When pyrochlore lanthanum hafnate (gap: HSE06, wavelength: 589, thickness: 500) is calculated with r²SCAN with independent particles and HSE06's gap, at 589 nm, the refractive index at 589 nm, if that lies below the direct gap is 2.03 and the birefringence at 589 nm, if that lies below the direct gap is 0.000. We ran r²SCAN+rVV10 with independent particles and HSE06's gap, at 589 nm on Ga2Se5 in I4/m (gap: HSE06, wavelength: 589, thickness: 500) and found that its refractive index at 589 nm, if that lies below the direct gap is 3.76 and its birefringence at 589 nm, if that lies below the direct gap is 1.219. We ran r²SCAN with independent particles and HSE06's gap, at 589 nm on Al2O5Sr2 in Pbca (gap: HSE06, wavelength: 589, thickness: 500) and found that its refractive index at 589 nm, if that lies below the direct gap is 1.73 and its birefringence at 589 nm, if that lies below the direct gap is 0.019. We ran r²SCAN+rVV10 with independent particles and HSE06's gap, at 589 nm on Cu2B2SeS3 in C2 (gap: HSE06, wavelength: 589, thickness: 500) and found that its refractive index at 589 nm, if that lies below the direct gap is 2.90 and its birefringence at 589 nm, if that lies below the direct gap is 0.088. When mercury(II) tellurite in P-1 (gap: HSE06, wavelength: 589, thickness: 500) is calculated with r²SCAN with independent particles and HSE06's gap, at 589 nm, the refractive index at 589 nm, if that lies below the direct gap is 2.21 and the birefringence at 589 nm, if that lies below the direct gap is 0.048. We ran r²SCAN with independent particles and HSE06's gap, at 589 nm on Ba3Hf2O7 in I4/mmm (gap: HSE06, wavelength: 589, thickness: 500) and found that its refractive index at 589 nm, if that lies below the direct gap is 2.015 and its birefringence at 589 nm, if that lies below the direct gap is 0.025. When Ca4Mg3H14 in P-62m (gap: G0W0, wavelength: 589, thickness: 500) is calculated with r²SCAN with independent particles and G0W0's gap, at 589 nm, the refractive index at 589 nm, if that lies below the direct gap is 1.88 and the birefringence at 589 nm, if that lies below the direct gap is 0.050. We ran r²SCAN with independent particles and HSE06's gap, at 589 nm on In2Ti2O7 in C2/m (gap: HSE06, wavelength: 589, thickness: 500) and found that its refractive index at 589 nm, if that lies below the direct gap is 2.021 and its birefringence at 589 nm, if that lies below the direct gap is 0.066. When chalcopyrite copper aluminum disulfide (gap: HSE06, wavelength: 589, thickness: 500) is calculated with r²SCAN with independent particles and HSE06's gap, at 589 nm, the refractive index at 589 nm, if that lies below the direct gap is 2.465 and the birefringence at 589 nm, if that lies below the direct gap is 0.022. When barium dititanate in C2 (gap: HSE06, wavelength: 589, thickness: 500) is calculated with r²SCAN+rVV10 with independent particles and HSE06's gap, at 589 nm, the refractive index at 589 nm, if that lies below the direct gap is 2.23 and the birefringence at 589 nm, if that lies below the direct gap is 0.010. We ran r²SCAN with independent particles and HSE06's gap, at 589 nm on ecandrewsite (zinc metatitanate) (gap: HSE06, wavelength: 589, thickness: 500) and found that its refractive index at 589 nm, if that lies below the direct gap is 2.255 and its birefringence at 589 nm, if that lies below the direct gap is 0.160. We ran r²SCAN with independent particles and HSE06's gap, at 589 nm on O5Sc2Ti in Cmc21 (gap: HSE06, wavelength: 589, thickness: 500) and found that its refractive index at 589 nm, if that lies below the direct gap is 2.06 and its birefringence at 589 nm, if that lies below the direct gap is 0.044. We ran r²SCAN with independent particles and HSE06's gap, at 589 nm on BaF4OTi in Pbcm (gap: HSE06, wavelength: 589, thickness: 500) and found that its refractive index at 589 nm, if that lies below the direct gap is 1.74 and its birefringence at 589 nm, if that lies below the direct gap is 0.124.